Simulation summary

formula; space group; functional; density of states within about 0.4 eV of the Fermi level [states/eV per atom]
Pd2Pt7AuAg; Cm; PBEsol; 1.294